Crystal; Symmetry; Case; Theory; Remark; Result
YScN2(110) slab; P4/mmm; 4.7 Å thick film; PBEsol; -; electron affinity 2.56 eV
NbMoSe4; Pmma; -; LDA; doubtful; density of states within about 0.4 eV of the Fermi level 0.499 states/eV per atom